Simulation summary

crystal	symmetry	system	method	remark	calculated bandgap energy [eV]	measured
tetragonal Au2NiIn	I-4m2	-	DFT (PBEsol)	-	0.00	-
tetragonal MoVC	I-42d	-	hybrid DFT (HSE06)	-	0.00	MoVC (hexagonal): band gap 0 eV (a metal, no gap)
tetragonal Cu2InAlSe4	I-42m	-	DFT-LDA	doubtful: the gap is so narrow that the bands may be crossed or inverted	0.11	-
tetragonal V5RhGa2	P-4m2	-	DFT (r2SCAN)	-	0.00	-
tetragonal Na2CuPS4	I-42m	-	DFT (r2SCAN)	-	1.70	-
tetragonal Ir4Co	I4/m	-	hybrid DFT (HSE06)	-	0.00	-
trigonal Ti3S2Se3Te	P3m1	shear strain of +1.8% between the [11-20] and [1-100] directions	r²SCAN+rVV10	-	0.00	-
Pb2TiNbO6	P4/mmm	+2% biaxial strain in the (001) plane	DFT (PBEsol)	-	0.00	-
cubic LaAlH6	Fm-3m	-	hybrid DFT (HSE06)	-	3.02	-
HfSnO4	P21/c	-	DFT (r2SCAN)	-	3.33	-
Ta4N3	I4/mmm	+0.8% uniaxial strain along [001]	DFT (PBEsol)	-	0.00	-
monoclinic HgN2	C2/m	-	hybrid DFT (HSE06)	-	1.65	-
orthorhombic LaNi4Ga	Cmmm	-	hybrid DFT (HSE06)	-	0.00	-
orthorhombic Cs3Au2Cl	Immm	-	WC	-	2.66	-
orthorhombic Ba2ScO3	Immm	uniaxially strained by +1.5% along [001]	DFT (r2SCAN)	-	0.00	-
Pb4ZnS5	I-4m2	-	hybrid DFT (HSE06)	-	0.99	-